Crystal  Symmetry  System  Theory  H–host binding energy for a single guest atom [eV]  Volume occupied by a single inserted H atom [Å^3]  Δμ_tot of the cell upon incorporation of a single H atom [μB]
MoPd12  Im-3  H at an interstitial site (H_i)  DFT (r2SCAN)  0.22  1.7  0.00
Cu5Ge2  Cmcm  H at an interstitial site (H_i)  DFT (r2SCAN)  -0.51  3.0  0.00
Sr3Ag2  R-3  H at an interstitial site (H_i)  DFT (r2SCAN)  0.75  -7.4  0.00
Ta4BTe8  Pbam  H at an interstitial site (H_i)  r²SCAN+rVV10  -0.26  -0.4  0.00
CsPd2Sn  Pmmn  H at an interstitial site (H_i)  DFT (r2SCAN)  0.09  10.2  0.00
Pt5Te4  P21/c  interstitial H  DFT (r2SCAN)  -0.19  5.2  0.00
Mg3In  R-3m  H at an interstitial site (H_i)  DFT (r2SCAN)  -0.14  -0.3  0.00
Li2LaCu4  I4/mmm  H at an interstitial site (H_i)  DFT (r2SCAN)  0.41  5.0  0.00